Relaxed structures from a DFT study of the reaction H2O* + O* → 2 OH* on Al/Rh-terminated RhAl(110) precovered with 6.9 Al(CH3) per nm²

They can include metastable forms and reference structures, such as a clean host or a free molecule. Learned potentials proposed many of the starting structures, and made any amorphous part.

A slab (Al39C7H21Rh32), relaxed in rev-vdW-DF2 with the first 32 atoms held:
99
Lattice="10.3569 0 0 -3.4523 9.7646 0 0 0 25" pbc="T T F"
Rh 0.863 1.221 6
Al 3.452 1.221 6
Rh 6.042 1.221 6
Al 8.631 1.221 6
Al 0 3.662 6
Rh 2.589 3.662 6
Al 5.178 3.662 6
Rh 7.768 3.662 6
Rh -0.863 6.103 6
Al 1.726 6.103 6
Rh 4.315 6.103 6
Al 6.905 6.103 6
Al -1.726 8.544 6
Rh 0.863 8.544 6
Al 3.452 8.544 6
Rh 6.042 8.544 6
Al 0 0 8.114
Rh 2.589 0 8.114
Al 5.178 0 8.114
Rh 7.768 0 8.114
Rh -0.863 2.441 8.114
Al 1.726 2.441 8.114
Rh 4.315 2.441 8.114
Al 6.905 2.441 8.114
Al -1.726 4.882 8.114
Rh 0.863 4.882 8.114
Al 3.452 4.882 8.114
Rh 6.042 4.882 8.114
Rh -2.589 7.324 8.114
Al 0 7.324 8.114
Rh 2.589 7.324 8.114
Al 5.179 7.324 8.114
Rh 0.883 1.211 10.228
Al 3.449 1.225 10.235
Rh 6.051 1.224 10.201
Al 8.634 1.229 10.232
Rh 7.789 3.639 10.218
Rh 2.573 3.693 10.197
Al 5.192 3.655 10.199
Rh -0.864 6.107 10.241
Al 1.722 6.116 10.237
Rh 4.293 6.116 10.218
Al 6.915 6.087 10.225
Rh 6.052 8.517 10.198
Al 3.438 8.55 10.226
Al -0.006 3.651 10.255
Al -1.728 8.545 10.259
Rh 0.845 8.559 10.256
Rh 4.328 2.419 12.272
Al 1.791 2.559 12.309
Al 3.545 4.835 12.349
Al 8.643 4.823 12.343
Rh 6.077 4.883 12.281
Al 5.169 7.308 12.324
Al -0.008 7.353 12.349
Rh 4.262 9.736 12.301
Al 6.798 9.68 12.261
Al 5.131 0.038 12.354
Rh -0.792 2.384 12.413
Rh 0.867 4.938 12.429
Rh 2.491 0.027 12.534
Al 6.922 2.434 12.481
Rh 2.586 7.329 12.454
Rh 7.774 7.287 12.464
Al 6.771 5.914 14.312
Al 3.477 8.719 14.318
Al 0.716 1.224 14.394
Al 3.448 1.653 14.387
Al -0.018 3.72 14.421
Al 1.921 5.991 14.375
Al -1.732 8.434 14.489
H 6.734 8.662 15.84
H -0.088 7.082 15.945
C -3.326 9.726 15.896
H 9.516 0.482 16.026
C -0.779 7.918 16.143
C 4.015 1.796 16.275
H 8.67 3.503 16.35
C -0.697 3.985 16.274
C 2.391 5.634 16.259
C 6.445 5.783 16.251
C 3.443 8.968 16.271
H 5.03 1.396 16.424
H 3.479 5.76 16.387
H 7.185 0.232 16.536
H 4.041 2.868 16.534
H 2.14 4.6 16.541
H 5.984 4.808 16.477
H -0.175 8.758 16.523
H -0.811 5.04 16.562
H 5.743 6.565 16.588
H 2.435 8.785 16.675
H 0.712 0.103 16.815
H 4.132 8.283 16.791
H 7.357 5.874 16.857
H 3.338 1.3 16.987
H -0.04 3.507 17.016
H 1.893 6.306 16.974
H -1.45 7.594 16.953
